PET-MAD-S 1.6 (machine-learned potential) predicts that Al4Sb3Bi (space group Pmm2) has a V/N of 30.2 A^3/atom.

DFT (PBE) gives the (110) surface of PtInGa (space group F-43m) (4.4 Å film) a theoretical bandgap of 0.00 eV.

WC gives the NiAgAl2(11-20) surface (space group #166) (film thickness 5.6 Å) a DOS near E_F (about ±0.2 eV) of 0.539 states/eV per atom.

PET-OMAD-S (machine-learned potential) gives the orthorhombic platinum silicide(100) surface (space group #62) (film thickness 5.7 Å) a surface formation energy of 1.63 J/m2.

DFT (PBEsol) predicts that the (110) surface of LiAg2Cd (space group P4/mmm) (6.8 Å film) has a work function φ of 4.04 eV.

DFT (PBE) predicts that NiAl5 (space group Cmmm) has a V/N of 15.0 A^3/atom.

DFT (PBEsol) gives the ordered PbSe0.6Te0.4(100) surface (space group #12) (film thickness 19.1 Å) a conduction band minimum below the vacuum level of 4.11 eV.

PBE+D3(BJ) gives a sheet of InAl2GaSe6 (space group Cm) (1 layer) (remark: doubtful) a conduction band minimum below the vacuum level of 5.28 eV.

DFT (r2SCAN) predicts that a neutral Cl monovacancy (V_Cl) (next to 2 Br, 4 Cl, 4 Cs and 4 Rb) in ordered Cs0.5Rb0.5Cl0.75Br0.25 (space group #25) (+0.8% equibiaxial strain parallel to (100) ({110} of the underlying tetragonal lattice), 32-atom simulation cell, pure elements as reservoirs) (remark: doubtful: it includes the strain energy of another functional's geometry) has a formation enthalpy of 4.83 eV.

DFT (LDA) predicts that the body-centered tetragonal carbon(101) surface (hydrogen-terminated film, 10.8 Å thick) has an excess energy per unit surface area vs. the bulk and free H2 molecules of -0.732 J/m2.

DFT (PBEsol) predicts that Ga4AlAs2P2Sb (space group Cm) has a conduction-band effective mass of 0.07 m₀.

DFT (PBEsol) predicts that a neutral S monovacancy (V_S) (site 4 of 10) in Hf2ZrNb2S10 (space group #1) (30-atom host supercell, chemical potentials taken from the elemental phases) (remark: doubtful: it includes the strain energy of another functional's geometry) has a formation enthalpy of 2.50 eV.

DFT (PBE) gives Pb3SSeTe (space group #156) a Voigt–Reuss–Hill shear modulus of 26.37 GPa, an isotropic Young's modulus in the Voigt–Reuss–Hill (VRH) scheme of 66.27 GPa, an elastic constant C11 of 78.69 GPa, an elastic constant C12 of 24.15 GPa and an elastic constant C13 of 34.03 GPa.

HSE06@PBE predicts that a slab model of the (100) surface of aluminum oxide (about 12 Å thick, with gallium in place of the outermost aluminum) has a theoretical smallest direct gap of 5.608 eV.

DFT (PBEsol) gives a neutral N monovacancy (V_N) (site 1 of 3) in Ti4NbN5 (space group #166) (periodic cell with 40 atoms) a mean radial shift ⟨Δr⟩ of the defect's first neighbours (negative if inward) of 0.030 Å and a maximum host-atom displacement Δr_max of 0.054 Å.

DFT (PBE) gives the (0001) surface of Mn3Ge (space group P63/mmc) (8.3 Å film) a ⟨d_NN⟩ of 2.510 Å, a geometric slab thickness excluding atomic radii of 6.630 Å and a minimum interatomic distance of 2.474 Å.

PBE+D3(BJ) predicts that an atomically thin sheet of Sn2ZnO3 (space group #11) (layer number N = 1) has a conduction band minimum below the vacuum level of 2.91 eV.

DFT (PBEsol) predicts that the (010) facet of mohite (dicopper tin trisulfide) (film thickness 5.7 Å) (remark: doubtful) has a work function φ of 4.93 eV.

DFT (PBE) predicts that Au2BiSn (space group P-6m2) has a unit-cell parameter a of 4.544 Å, a c-axis length of 5.658 Å, a calculated density of 11.84 g/cm^3, a ⟨d_NN⟩ of 2.878 Å and a mean nearest-neighbour (NN) distance of gold for a coordination number of 8 of 2.943 Å.

PW91 predicts that ordered AlP0.4As0.6 (space group #44) has a theoretical bandgap of 1.42 eV.

PET-OMat-S (machine-learned potential) predicts that Co5NiP3 (space group #38) has an enthalpy of formation of -0.51 eV atom⁻¹.

SevenNet-l3i5 (machine-learned potential) predicts that the rock-salt yttrium arsenide(001) surface (space group #225) (film thickness 17.2 Å) has a surface formation energy of 0.63 J/m2.

RPBE predicts that the (001) surface of Ag2Al3 (space group C2/m) (15.0 Å film) has a DOS near E_F (about ±0.2 eV) of 0.401 states/eV per atom.

DFT (PBE) gives HfZr3O8 (space group Amm2) a unit-cell parameter a of 3.616 Å, a b-axis lattice constant of 7.230 Å and a c-axis length of 10.54 Å.

DFT (r2SCAN) predicts that ordered Na0.5Li0.5C (space group #44) has a V/N of 15.2 A^3/atom.

DFT (PBE) predicts that ordered Hf0.5Zr0.5N (space group #59) has a V/N of 12.0 A^3/atom.

DFT (PBEsol) gives Y3Pt4 (space group #148) a DOS near E_F (about ±0.4 eV) of 0.420 states/eV per atom.

WC predicts that the tetragonal double perovskite Sr2GaSbO6(100) surface (film thickness 11.0 Å) has a VBM depth below vacuum of 5.84 eV.

revPBE predicts that ScHfAg2 (space group #123) has a theoretical bandgap of 0.00 eV.

r²SCAN+SOC predicts that the ordered Hf0.2Zr0.8Se2(0001) surface (space group #166) (film thickness 15.0 Å) has a work function φ of 4.88 eV.

Experiment gives Bi2Te3 (R-3m) a smallest direct gap of 0.18 eV. PBE+D4 gives bismuth telluride (space group #166) a theoretical smallest direct gap of 0.251 eV.

PBEsol+D3 predicts that the Ga3PAsSb(11-20) surface (space group #156) (film thickness 8.1 Å) (remark: doubtful: it includes the strain energy of another functional's geometry) has a surface formation energy of 0.78 J/m2.